Task: estimate the r2SCAN on r2SCAN+rVV10 geometries result for a C atom (in C4H10NSi; bonded to 2 H, N and C; one of 2 alike) of reacted SiH3(NEt2) (split into C4H10NSi (on Ir) and 3 × H (on Ir)) on adsorbate-free Ir(111) (θ = 0.98 nm⁻²) (remark: other products may be lower).
Answer: atoms-in-molecules (AIM) charge on C in the ground state 0.35 e and initial-state C 1s CLS range over like atoms (max − min) 0.10 eV

Task: estimate the r2SCAN+rVV10 result for tetragonal (P42/nmc) ZrO$_{2}$:Bi with Bi at a cation-site fraction of 6.25% and compensating V_O at an O-site fraction of 1.56% (zero stress, one Zr$_{30}$Bi$_{2}$O$_{63}$ special quasirandom structure (SQS)).
Answer: average QTAIM atomic charge of Bi 1.98 e, average QTAIM atomic charge of Zr 2.69 e and average QTAIM atomic charge of O -1.34 e

Task: estimate the r2SCAN+rVV10 result for one adsorbed Rh atom at an A-type step (square microfacet) of Rh(111) with an alternating Rh–Zn step edge (remark: this method missed its lab check on metal adatoms; the slab's magnetism may be an artefact; the added element's arrangement is assumed).
Answer: adsorption energy of the adatom attached to the step from the lower terrace, free-atom reference (negative = bound) -5.351 eV

Task: estimate the LAK ΔSCF on r2SCAN geometries result for an O atom (neighbours Ga at 1.84 Å (which has 4 O), Ga at 1.92 Å (4 O), In at 2.09 Å (5 O); 2.4 Å from the defect) at an O vacancy (charge +2; the missing O was bonded to 2 In and 1 Ga; nearest metals In at 2.2 Å, In at 2.2 Å, Ga at 2.3 Å, Ga at 3.5 Å and Ga at 3.5 Å) in amorphous In-Ga oxide (In:Ga = 1:1) (remark: not checked against measurements; a learned potential made the glass; without the cell's charged background, about 0.2 eV higher per unit of positive charge).
Answer: O 1s core-level binding energy shift relative to the O average in the defect-free film 1.09 eV

Q: What does GGA-PBEsol give for the band of the bend of OH bonded to two Al (the 3rd highest in wavenumber of 3 such; one mode per cell) at the reacting site after the step O-H* + SiMe3(NMe2) → O-SiMe3* + HNMe2 on hydroxylated α-Al2O3(0001), with 15.3 bridging OH per nm² (1.4 nm² cell) (remark: not checked against measurements; the product may have lower forms; less sure, as it couples to atoms that were held)?
A: The infrared intensity per cell for polarization perpendicular to the surface is 20 km/mol.

Q: What does scalar-relativistic CCSD(T) give for an isolated pair of neutral O and Ag atoms (lowest electronic state found, relative to the separate atoms) (remark: not checked against measurements)?
A: The energy relative to the separated atoms at R = 0.5 Å is 760.3 eV, the energy relative to the separated atoms at R = 0.6 Å is 412.9 eV, the energy relative to the separated atoms at R = 0.7 Å is 232.7 eV, the energy relative to the separated atoms at R = 0.8 Å is 136.9 eV, the energy relative to the separated atoms at R = 0.9 Å is 82.77 eV and the energy relative to the separated atoms at R = 1 Å is 50.44 eV.

Task: estimate the GGA-PBEsol result for a (100) superlattice of anatase TiO2 and GeO2 (1 and 1 cation planes in turn, stress-free, space group P21/m, the ideal anatase cell's axes) (remark: not checked against measurements).
Answer: a-axis lattice constant 3.692 Å, unit-cell edge length b 3.739 Å, c 9.543 Å, formula unit volume V$_{fu}$ 32.93 Å3 and max. cell-angle deviation from 90° 0.9 °

Q: What does rev-vdW-DF2 give for the reaction OH* → H* + O* on Si-terminated tetragonal MoSi2(112) precovered with 7.3 O per nm² (surface cell area 1.24 nm²) (remark: the layer has a lower arrangement that the search missed; the surface itself rearranges; counts from the reactant's rearranged layer; may include a further rebuilding of the surface)?
A: The TS O···H distance (bond cleavage) is 1.30 Å, the magnitude of the imaginary frequency at the transition state in the rigid-slab approximation is 1381 cm⁻¹, the net Bader charge of the adsorbate at the transition state is -1.28 e and the zero-point energy correction to the forward activation energy is -0.19 eV.

Q: What does HSE give for interstitial H next to interstitial H in beta-Si3N4 in P63/m (charge -1, spin 1/2, about Cs symmetry, nucleus: N with 3 Si at 1.71 to 1.75 Å, 1.75 Å from the atom with the most spin, mean of 2 alike, the lower in isotropic coupling's size of 2 such) (remark: this charge is never the stable one)?
A: The ¹⁴N Fermi contact hyperfine constant is 11.3 MHz, the ¹⁴N anisotropic hyperfine constant b (A∥ = a + 2b) is 1.18 MHz, the ¹⁴N NQCC is -2.34 MHz, the EFG asymmetry parameter η is 0.10, the net unpaired spin inside the atomic Voronoi polyhedron is 0.039 electrons and the spin-up minus spin-down s occupation in the atom's PAW sphere is 0.003 electrons.

Q: What does HSE give for Ga$_{4}$Ti$_{2}$Zr in I4/mmm (r²SCAN geometry)?
A: The (ρ₀λ)_a, constant mean free path is 19.6 ×10⁻¹⁶ Ω m², the product of bulk resistivity and electron mean free path for current along c, with constant mean free path is 8.72 ×10⁻¹⁶ Ω m² and the ρλ product (constant mean free path, from the direction-averaged conductivity) is 13.8 ×10⁻¹⁶ Ω m².

Q: What does scalar-relativistic LDA give for a free pair of neutral zirconium and antimony atoms (lowest-energy state found, with respect to the isolated atoms) (remark: not checked against measurements)?
A: The energy relative to the separated atoms at R = 2.4 Å is -4.169 eV.

Task: estimate the HSE06 on r2SCAN geometries result for an O atom (bonded to 2 In and 1 Ga; 2.69 Å from the defect) at interstitial H (charge -1; as H on metal; nearest metals Ga at 1.6 Å, Ga at 2.1 Å, Zn at 2.9 Å, Ga at 3.2 Å and Ga at 3.2 Å) in amorphous In-Ga-Zn oxide (In:Ga:Zn = 2:1:2) (remark: such values missed their lab check; a learned potential made the glass; usually not the lowest form at this charge).
Answer: nuclear quadrupole coupling constant C_Q of ¹⁷O 5.87 MHz

Q: What does scalar-relativistic Hartree-Fock give for a free pair of neutral boron and tungsten atoms (lowest electronic state obtained, classical binary collision, repulsive part of the potential only, energy in the centre-of-mass frame) (remark: not checked against measurements)?
A: The σ$_{MT}$(E = 100 eV) is 2.54 Å², the σ$_{MT}$(E = 300 eV) is 1.48 Å², the σ$_{MT}$(E = 1000 eV) is 0.712 Å² and the σ$_{MT}$(E = 3000 eV) is 0.324 Å².

Task: estimate the CCSD(T)//ωB97X-D3(BJ) result for H⁻ formation from gaseous NH$_{2}$Br by electron-induced ion-pair dissociation, leaving NHBr⁺ (remark: not checked against measurements; a ground state's spin is unsure).
Answer: thermodynamic threshold (T = 0 K) 13.44 eV

Q: What does ωB97X-D3(BJ) give for gaseous MoO2(OH)⁺ (singlet, cation of: hydroxodioxomolybdenum)?
A: The charge on the Mo atom from Hirshfeld population analysis (HPA) is 1.39 e, the q$_{Hirshfeld}$ of each terminal O on the central Mo is -0.19 e and the Hirshfeld charge of the hydroxo ligand is 0.00 e.

Task: estimate the r2SCAN + T-matrix and Boltzmann transport result for interstitial Na in 4H-SiC in P63mc (4H polytype, charge +1, no free-carrier scattering, 1e20 defects/cm³, averaged over directions) (remark: this method missed its lab check on dopants that give free carriers; the defect's scattering is probably a little low).
Answer: phonon thermal conductivity degradation (T = 300 K) 32 % and defect-induced thermal resistivity at 300 K 1.1 m K/kW

Q: What does r2SCAN-D4/SMD//B3LYP-D4 with 12 explicit outer waters give for the reaction of aqueous BiF$_{3}$(H$_{2}$O)$_{4}$ with F⁻ to form BiF$_{4}$(H$_{2}$O)⁻ and 3 H$_{2}$O (remark: the same calculation in ωB97M-V/SMD missed its lab check; the method's mean absolute error on like measurements is 1.9 log units)?
A: The log10 of the stability constant at 25 °C is 0.7.

Task: estimate the HISS + transition-state theory with a kT/h prefactor result for an O dangling bond (backed by one Si) near the interface of SiO2 on Si(001) (3.8 Å into the amorphous SiO2 from interface 1, total charge 0, reaction: O-H + H′2 → O-H′ + HH′) (remark: one path at one site in one model; the reactants have a lower arrangement; the same calculation in HSE06 missed its lab check).
Answer: decadic logarithm of the forward rate constant in 1/s, corrected for zero-point energy, at 125 °C -24.5 and decadic logarithm of the forward rate constant in 1/s, corrected for zero-point energy, at 400 °C -9.0

Task: estimate the rev-vdW-DF2//r2SCAN+rVV10 result for SiPh(OMe)3 adsorbed on Si(100)-(2×1), with one OH and one H on each dimer, and every OH on the same side of the row (not dissociated, surface concentration 0.42E14 cm-2) (remark: not checked against measurements).
Answer: E$_{ads}$ (negative for stable adsorption) -0.87 eV

Q: What does LAK on r2SCAN geometries give for an O atom (bonded to 1 In and 2 Ga; 3.57 Å from the defect) at interstitial H (charge -1; as a hydroxyl; nearest metals Ga at 2.5 Å, Zn at 2.6 Å, Ga at 2.6 Å, In at 2.8 Å and Ga at 3.0 Å) in a-InGaZnO$_{4}$ obtained at a quenching rate of 270 K ps⁻¹ (remark: such values missed their lab check; a learned potential made the glass; metals trap two of the electrons, and in HSE06 such forms are almost never as stable as charge +1; includes a lasting rearrangement of the glass)?
A: The nuclear quadrupole coupling constant C_Q of ¹⁷O is 5.55 MHz.

Q: What does ωB97X-D3(BJ) give for gaseous GaOBr⁻ (doublet, anion of: bromooxogallium)?
A: The harmonic vibrational frequency of mode 1 of 3 (ascending order) is 130 cm⁻¹, the harmonic vibrational frequency of mode 2 of 3 (ascending order) is 208 cm⁻¹ and the harmonic vibrational frequency of mode 3 of 3 (ascending order) is 776 cm⁻¹.

Q: What does LAK ΔSCF on r2SCAN geometries give for an O atom (neighbours Ga at 1.82 Å (which has 4 O), In at 2.07 Å (5 O), In at 2.17 Å (5 O)) in amorphous In-Ga-Zn oxide (In:Ga:Zn = 2:1:1) (defect-free, quenched sample 5) (remark: not checked against measurements; a learned potential made the glass)?
A: The O 1s core-level binding energy shift relative to the O average in the defect-free film is 0.10 eV.

Task: estimate the ωB97M-V//ωB97X-D3(BJ) result for the gas-phase dissociation GeCl2(OMe2) → GeCl(OMe2) + Cl (remark: not checked against measurements).
Answer: D_0 4.16 eV

Q: What does r²SCAN give for a pair made of Sb substituting for Si and a Ge-site vacancy in zinc-blende GeSi in F$\bar{4}$3m (atomically ordered alloy, net magnetization 1 μB/cell (q = 0), 0 μB/cell (q = -1)) (remark: the same atoms are lower as another defect; may be a broken-symmetry spin state; it has rearranged away from the named sites; a lower electronic state was found; the carrier changes its orbital on the way; one vibration describes it poorly; from an extrapolated curve; such barriers missed their lab check, and real ones can be far lower)?
A: The classical hole capture barrier at charge -1 from the configuration coordinate diagram is 1.36 eV.

Q: What does r2SCAN+rVV10 give for a single W adatom on one layer of pseudomorphic Pd on Mo(110) (remark: the adatom is metastable, as it's lower once it enters or rearranges the surface; the added element's arrangement is assumed)?
A: The place-exchange energy with a surface atom is -2.542 eV.

Task: estimate the RPBE result for diffusion of the Mg$_{Pt}$-V$_{Pt}$ complex in fcc Pt (path: the lowest for long-range travel) (remark: a rival form or path lies close; the same calculation in PBEsol missed its lab check).
Answer: lowest eigenvalue of the saddle-point elastic dipole tensor relative to the orientation-averaged ground state (positive for lattice expansion) 0.1 eV, intermediate principal component of the activation elastic dipole, saddle point minus orientation-averaged ground state (positive if it expands the crystal) 4.2 eV and ΔP$_{max}$, largest principal elastic dipole of the transition state after subtracting the orientation-averaged ground-state dipole (positive for dilatation of the crystal) 10.7 eV

Task: estimate the rev-vdW-DF2 result for CH$_{3}$Cl adsorbate on Al$_{3}$Ta(110), Al-terminated (remark: this method missed its lab check).
Answer: adsorption energy (negative values indicate binding) -0.35 eV and formation energy (gas-phase references: CH$_{4}$, HCl, H$_{2}$) 0.50 eV

Q: What does HSE06 ΔSCF on r2SCAN geometries give for a metal with a share of the trapped electrons at an O vacancy holding one H (charge -1; with two electrons trapped on metals) in amorphous indium-zinc oxide (1:1 In:Zn) (remark: not checked against measurements; a learned potential made the glass; most sites may ionize in a larger cell; some sites aren't minima in HSE06; most sites are probably less stable than at charge +1)?
A: The 1σ scatter in ΔE$_{B}$(In 3d) over 8 sites where the atom is In is 0.26 eV.

Task: estimate the LC-ωPBE-D3(BJ)/SMD//B3LYP-D4 result for Si–N bond cleavage by F⁻ in the silicon nitride cluster model Si(NH$_{2}$)$_{2}$F-NHSiH$_{3}$ in aqueous solution (associative pathway, 6 additional explicit waters, etchant concentration 1 mol/L) (remark: this method missed its lab check; probably overstates the barrier, as another protonated group would leave first; ωB97M-V's Si-N barriers are far below those from measured etch rates).
Answer: ΔG‡(25 °C, largest rise from reactants or any earlier minimum) 60.3 kJ mol⁻¹ and log10 of the per-bond transition state theory rate in s⁻¹ at 25 °C in 1 M etchant 2.2

Task: estimate the LAK on r2SCAN geometries result for Si (Fd-3m) with Sb on 0.781% of the Si sites (3.9×10²⁰ cm⁻³) (periodic array of neutral dopants, at the undoped r2SCAN lattice, no spin-orbit coupling) (remark: not checked against measurements).
Answer: dopant-induced VB edge shift (host-core reference) -0.021 eV, unfolded spectral weight of the valence band maximum 100 %, Sb character of the VBM 1.3 %, doping-induced conduction band edge shift (aligned at the host cores) -0.036 eV, spectral weight P$_{Km}$(k) of the conduction band edge state 99 % and antimony character of the conduction band edge 3.0 %

Q: What does ωB97X-D3(BJ) give for the transition state of the gas-phase ligand exchange Si(CH3)3(N(CH3)2) + AlCl3 → SiCl(CH3)3 + Al(N(CH3)2)Cl2 (singlet path)?
A: The r_Si–N (breaking bond) is 2.46 Å, the Mayer bond order for the Si-N bond being cleaved is 0.31, the r_Al–Cl (breaking bond) is 2.26 Å, the Mayer bond order for the Al-Cl bond being cleaved is 0.66, the bond-forming Si···Cl distance is 2.30 Å and the Mayer's bond order for the nascent silicon-chlorine bond is 0.67.

Task: estimate the r2SCAN+rVV10 result for a gain peak (mostly the bend of OH bonded to Si) in the infrared difference spectrum (after less before, reacting groups only, field normal to the surface, 20 cm-1 line width) of the step O-SiHCl2* + H2O → O-SiHCl(OH)* + HCl (earlier: SiHCl3 binds at O-H and loses Cl as HCl) on amorphous SiO2 with 4.1 OH per nm² (1.5 nm² cell) (remark: not checked against measurements; one small patch, and a learned potential made the glass; the product may have lower forms).
Answer: increase in infrared intensity per cell (equivalent single line of the same height) 50 km/mol